Computed values

DFT (r2SCAN) gives the hydrogen interstitial in alpha-quartz germania (spin-polarized, total moment 0 μB at charge state +1 and 1 μB at charge state 0) (remark: one charge is never the lowest (negative U)) a mass-weighted lattice relaxation ΔQ between the +1 and 0 charge states of 6.10 amu^½ Å and a ΔR$_{max}$ between charge states +1 and 0 of 0.47 Å. HISS gives a hydrogen–magnesium defect pair (H$_{\mathrm{i}}$–Mg$_{\mathrm{Hf}}$) in monoclinic hafnia (P2$_1$/c) (spin-polarized, total moment 1 μB at charge state 0 and 0 μB at charge state -1) (remark: one charge is never the lowest (negative U)) a mass-weighted lattice relaxation ΔQ between the 0 and -1 charge states of 3.76 amu^½ Å and a ΔR$_{max}$ between charge states 0 and -1 of 0.23 Å.